{"formula": "unsupported (111) nanosheet comprising 5 cationic layers of orthorhombic Pca21-ZrO₂", "case": "P along [001], double-sided H₂O adsorption (1 per face) with 1 H⁺ removed at P+ and re-adsorbed at P−, all per 46 Å² cell", "xc": "r2SCAN+rVV10", "remark": "not checked against measurements", "change from the bulk in the spacing between cation layers 1 and 2 (counted from the polarization's positive face) [%]": 0.3, "change from the bulk in the spacing between cation layers 2 and 3 (counted from the polarization's positive face) [%]": -0.2, "change from the bulk in the spacing between cation layers 3 and 4 (counted from the polarization's positive face) [%]": 0.0, "change from the bulk in the spacing between cation layers 4 and 5 (counted from the polarization's positive face) [%]": 0.0}
{"formula": "unsupported (100) nanosheet comprising 6 cationic layers of orthorhombic Pca21-Hf₀.₅Zr₀.₅O₂", "case": "unpassivated surfaces, lateral cell optimized, polar direction c, Hf and Zr ordered in alternate layers, areas and face polarities refer to the film as cut", "xc": "r2SCAN+rVV10", "remark": "this method missed its lab check; the film left that phase as it relaxed, and what it became depends on the search", "change from the bulk in the spacing between cation layers 1 and 2 (counted from the polarization's positive face) [%]": -6.4, "change from the bulk in the spacing between cation layers 2 and 3 (counted from the polarization's positive face) [%]": 4.4, "change from the bulk in the spacing between cation layers 3 and 4 (counted from the polarization's positive face) [%]": -6.8, "change from the bulk in the spacing between cation layers 4 and 5 (counted from the polarization's positive face) [%]": 4.4, "change from the bulk in the spacing between cation layers 5 and 6 (counted from the polarization's positive face) [%]": -6.4}
{"formula": "unsupported (111) nanosheet comprising 5 cationic layers of orthorhombic Pca21-HfO₂", "case": "bare slab, in-plane cell relaxed, areas taken before relaxation, polar axis [001]", "xc": "r2SCAN+rVV10", "remark": "this method missed its lab check", "change from the bulk in the spacing between cation layers 1 and 2 (counted from the polarization's positive face) [%]": 1.4, "change from the bulk in the spacing between cation layers 2 and 3 (counted from the polarization's positive face) [%]": 1.8, "change from the bulk in the spacing between cation layers 3 and 4 (counted from the polarization's positive face) [%]": 1.8, "change from the bulk in the spacing between cation layers 4 and 5 (counted from the polarization's positive face) [%]": 1.4}
{"formula": "a free-standing (101) film of 4 cation layers cut from anatase (I41/amd) TiO2", "case": "2×1 cell, with 1 NH3 taken up on each face per 39 Å² cell", "xc": "r2SCAN+rVV10", "remark": "not checked against measurements; sensitive to the arrangement of H", "change from the bulk in the spacing between cation layers 1 and 2 (counted from the face with the higher vacuum level) [%]": 0.2, "change from the bulk in the spacing between cation layers 2 and 3 (counted from the face with the higher vacuum level) [%]": -0.5, "change from the bulk in the spacing between cation layers 3 and 4 (counted from the face with the higher vacuum level) [%]": 0.2}